First-principles data

KIn2Sn2 (I4/mmm) by DFT (r2SCAN) => width of the hyperbolic range of photon energy 1.09 eV, chroma C* 9, lightness L* 72, redness a* -1, yellowness b* -9, least plasma energy over polarisations 1.92 eV
tetragonal AuLi2 (I4/mcm) by DFT (r2SCAN) => width of the hyperbolic range of photon energy 0.00 eV, chroma C* 6, lightness L* 89, redness a* 0.00, yellowness b* 6, least plasma energy over polarisations 5.14 eV
CaPd2CuAs (P4/nmm) by r2SCAN+rVV10 => width of the hyperbolic range of photon energy 0.00 eV, chroma C* 6, lightness L* 80, redness a* -3, yellowness b* 5, least plasma energy over polarisations 2.74 eV
tetragonal Pd2Si2Th (I4/mmm) by DFT (r2SCAN) => width of the hyperbolic range of photon energy 0.00 eV, chroma C* 9, lightness L* 76, redness a* -6, yellowness b* 6, least plasma energy over polarisations 4.38 eV
cubic PdSb (Pm-3m) by DFT (r2SCAN) => width of the hyperbolic range of photon energy 0.00 eV, chroma C* 8, lightness L* 77, redness a* 5, yellowness b* 6, least plasma energy over polarisations 7.90 eV
HfOs2 Laves phase by DFT (r2SCAN) => width of the hyperbolic range of photon energy 0.00 eV, chroma C* 2, lightness L* 82, redness a* 1, yellowness b* 2, least plasma energy over polarisations 2.60 eV
Mg2Pb (Pnma) by DFT (r2SCAN) => width of the hyperbolic range of photon energy 0.00 eV, chroma C* 2, lightness L* 85, redness a* -1, yellowness b* -2, least plasma energy over polarisations 3.06 eV
tetragonal AsN2SbTh2 (P-4m2) by r2SCAN+rVV10 => width of the hyperbolic range of photon energy 1.79 eV, chroma C* 26, lightness L* 74, redness a* 12, yellowness b* 23, least plasma energy over polarisations 1.11 eV
L12 Tl3Y by DFT (r2SCAN) => width of the hyperbolic range of photon energy 0.00 eV, chroma C* 6, lightness L* 88, redness a* -1, yellowness b* 6, least plasma energy over polarisations 6.52 eV
tetragonal MgSnY (I4/mmm) by DFT (r2SCAN) => width of the hyperbolic range of photon energy 0.00 eV, chroma C* 4, lightness L* 74, redness a* -2, yellowness b* 3, least plasma energy over polarisations 2.10 eV
Li2YS2 (P63/mmc) by r2SCAN+rVV10 => width of the hyperbolic range of photon energy 0.03 eV, chroma C* 6, lightness L* 60, redness a* -6, yellowness b* 2, share of sunlight that a flat surface absorbs 76 %
orthorhombic CRu2SiY (Cmcm) by DFT (r2SCAN) => width of the hyperbolic range of photon energy 0.00 eV, chroma C* 4, lightness L* 75, redness a* -2, yellowness b* 3, least plasma energy over polarisations 2.91 eV
RaAu2 (P6/mmm) by DFT (r2SCAN) => width of the hyperbolic range of photon energy 0.00 eV, chroma C* 9, lightness L* 74, redness a* -4, yellowness b* 8, least plasma energy over polarisations 3.19 eV
Ca2Al3Si4 (Cmc21) by DFT (r2SCAN) => width of the hyperbolic range of photon energy 0.00 eV, chroma C* 1, lightness L* 84, redness a* -1, yellowness b* 1, least plasma energy over polarisations 2.54 eV
C15 Al2Sr by DFT (r2SCAN) => width of the hyperbolic range of photon energy 0.00 eV, chroma C* 6, lightness L* 80, redness a* 6, yellowness b* -1, least plasma energy over polarisations 5.35 eV
cubic OsRuSc2 (Fm-3m) by DFT (r2SCAN) => width of the hyperbolic range of photon energy 0.00 eV, chroma C* 9, lightness L* 69, redness a* -9, yellowness b* -1, least plasma energy over polarisations 7.58 eV
AlB2-type LuB2 (P6/mmm) by DFT (r2SCAN) => width of the hyperbolic range of photon energy 0.00 eV, least plasma energy over polarisations 5.68 eV, plasmonic quality −ε1/ε2 at 633 nm 0.00
hexagonal BiSr (P6_3/mmc) by DFT (r2SCAN) => width of the hyperbolic range of photon energy 0.00 eV, chroma C* 5, lightness L* 70, redness a* 0.00, yellowness b* 5, share of sunlight that a flat surface absorbs 64 %
LiCaAu2 (Fm-3m) by DFT (r2SCAN) => width of the hyperbolic range of photon energy 0.00 eV, chroma C* 5, lightness L* 87, redness a* -5, yellowness b* 0.00, least plasma energy over polarisations 6.03 eV
orthorhombic CaMg4Pd (Cmcm) by DFT (r2SCAN) => width of the hyperbolic range of photon energy 0.00 eV, chroma C* 4, lightness L* 92, redness a* 1, yellowness b* 4, least plasma energy over polarisations 5.07 eV
tetragonal Bi3Sb3Sr2 (P4mm) by r2SCAN+rVV10 => width of the hyperbolic range of photon energy 0.00 eV, chroma C* 4, lightness L* 90, redness a* 1, yellowness b* 4, least plasma energy over polarisations 6.44 eV
cubic Ca3MgPd (Pm-3m) by DFT (r2SCAN) => width of the hyperbolic range of photon energy 0.00 eV, chroma C* 4, lightness L* 89, redness a* 2, yellowness b* 4, least plasma energy over polarisations 4.15 eV
cubic IrOsP (F-43m) by DFT (r2SCAN) => width of the hyperbolic range of photon energy 0.00 eV, chroma C* 30, lightness L* 82, redness a* 14, yellowness b* 27, least plasma energy over polarisations 8.62 eV
monoclinic Te3Ti (P2_1/m) by r2SCAN+rVV10 => width of the hyperbolic range of photon energy 0.35 eV, chroma C* 6, lightness L* 74, redness a* -2, yellowness b* -5, least plasma energy over polarisations 0.81 eV